Calculated properties

rev-vdW-DF2 predicts that the band of the O-H stretch of weakly hydrogen-bonded OH bonded to Si (the higher in wavenumber of 2 such; 3 modes per cell) at the reacting site before the step O-H* + HfI4 → O-HfI3* + HI on (101) surface of α-cristobalite SiO2 with 4.9 Q³ silanols/nm² (simulation cell of 1.6 nm²) (remark: such values missed their lab check in r2SCAN+rVV10) has an intensity-weighted mean harmonic frequency of 3622 cm⁻¹.